Ga2AlP3 (space group P3m1), (11-20) surface, 3.9 Å film by HSE06@PBE => VBM depth below vacuum 6.22 eV
zinc-blende AlP (space group F-43m), (110) surface, 11.6 Å film by HSE06@PBE => VBM depth below vacuum 6.21 eV
ScSbSeTe2 (space group R3m, #160), two-dimensional crystal, N = 2 layers by rVV10 (remark: doubtful) => VBM depth below vacuum 4.46 eV
HfNbNO3 (100) surface (space group P2_1, #4), t_film = 14.9 Å by PBE0@PBE => VBM depth below vacuum 8.23 eV
SbBr3 (antimony(III) bromide) (space group R-3, #148), two-dimensional crystal, 1 ML by r2SCAN+D3(BJ) => VBM depth below vacuum 7.14 eV
PbSn2SSe2 (space group P-3m1), (10-10) surface, 7.3 Å film by HSE06 => VBM depth below vacuum 5.20 eV
AlSb (aluminium antimonide), slab model of the (110) surface, thickness ≈ 9 Å by PBE => VBM depth below vacuum 4.88 eV
InN (indium(III) nitride), (11-20) slab, t_film = 5.3 Å by PBE => VBM depth below vacuum 5.07 eV